Crystal & Symmetry & Case & Method & Remark & Result \\
\hline
MnFeCo & I4mm & (100) surface, 7.0 Å film & r2SCAN & - & mean density of states in a window of roughly ±0.2 eV centred on EF 0.735 states/eV per atom; DOS spin polarization near EF -28.78 %; largest local spin magnetic moment μ_spin 3.914 μB \\
Sc2Al & P63/mmc & - & LDA & - & mean density of states in a window of roughly ±0.2 eV centred on EF 1.266 states/eV per atom \\
Ti2TaW3 & P3m1 & - & LDA & - & mean density of states in a window of roughly ±0.2 eV centred on EF 1.092 states/eV per atom \\
NbSe2 & P63/mmc & sheet, 4 layers & LDA & - & mean density of states in a window of roughly ±0.2 eV centred on EF 0.876 states/eV per atom \\
ordered TiGa0.5Al0.5 & Pmmm & (110) facet, 6.9 Å thick layer & PBE & - & mean density of states in a window of roughly ±0.2 eV centred on EF 1.171 states/eV per atom \\
Nb4CN2 & I-4m2 & (100) surface, 10.9 Å film & PBE & - & mean density of states in a window of roughly ±0.2 eV centred on EF 0.462 states/eV per atom \\
cubic lutetium dihydride & - & (111) facet, 8.7 Å thick layer & PBE & - & mean density of states in a window of roughly ±0.2 eV centred on EF 0.140 states/eV per atom \\
orthorhombic tungsten diphosphide & - & - & PBEsol & - & mean density of states in a window of roughly ±0.2 eV centred on EF 0.185 states/eV per atom \\
MnFeGe2 & P21 & (100) surface, 13.9 Å film & PBEsol & - & mean density of states in a window of roughly ±0.2 eV centred on EF 0.725 states/eV per atom; DOS spin polarization near EF -41.93 %; largest local spin magnetic moment μ_spin 2.869 μB \\
Li2AuSn & F-43m & (110) facet, 6.8 Å thick layer & PBE+D3 & - & mean density of states in a window of roughly ±0.2 eV centred on EF 0.415 states/eV per atom \\
ruthenium metal & - & - & PBEsol & - & mean density of states in a window of roughly ±0.2 eV centred on EF 0.803 states/eV per atom; average Fermi velocity 6.720 10⁵ m/s \\
RhCo & R-3m & - & PBEsol & - & mean density of states in a window of roughly ±0.2 eV centred on EF 1.509 states/eV per atom; average Fermi velocity 3.426 10⁵ m/s; DOS spin polarization near EF -29.49 %; largest local spin magnetic moment μ_spin 1.872 μB \\
CoZnTe2 & P-3m1 & (10-10) facet, 10.9 Å thick layer & PBEsol & - & mean density of states in a window of roughly ±0.2 eV centred on EF 0.517 states/eV per atom \\
RuCoAl2 & P4/mmm & (110) facet, 8.2 Å thick layer & PBEsol & - & mean density of states in a window of roughly ±0.2 eV centred on EF 1.001 states/eV per atom \\
NiH & Fm-3m & (001) surface, 11.2 Å film & PBEsol & doubtful & mean density of states in a window of roughly ±0.2 eV centred on EF 0.459 states/eV per atom \\
hafnium(IV) telluride & P-3m1 & 2D sheet, 1-layer slab & LDA & - & mean density of states in a window of roughly ±0.2 eV centred on EF 0.299 states/eV per atom \\
LaNi2Ge2 & I4/mmm & (100) surface, 8.3 Å film & LDA & doubtful & mean density of states in a window of roughly ±0.2 eV centred on EF 0.673 states/eV per atom \\
WMoSi4 & C2/m & (100) surface, 3.9 Å film & PBEsol & - & mean density of states in a window of roughly ±0.2 eV centred on EF 1.147 states/eV per atom \\
TiW6 & C2/m & (110) facet, 13.0 Å thick layer & PBEsol & - & mean density of states in a window of roughly ±0.2 eV centred on EF 0.718 states/eV per atom \\
Ni3Zn2Ga & P4/mmm & - & PBE & - & mean density of states in a window of roughly ±0.2 eV centred on EF 0.519 states/eV per atom \\
ScAu3 & P63/mmc & - & PBEsol & - & mean density of states in a window of roughly ±0.2 eV centred on EF 0.519 states/eV per atom \\
delta-hafnium mononitride & - & - & PBEsol & - & mean density of states in a window of roughly ±0.2 eV centred on EF 0.309 states/eV per atom; average Fermi velocity 10.82 10⁵ m/s \\
CoAgSb2 & P-3m1 & (10-10) facet, 7.0 Å thick layer & PBEsol & - & mean density of states in a window of roughly ±0.2 eV centred on EF 0.747 states/eV per atom \\
FeB-type hafnium monosilicide & - & (100) facet, 17.0 Å thick layer & LDA & - & mean density of states in a window of roughly ±0.2 eV centred on EF 0.441 states/eV per atom \\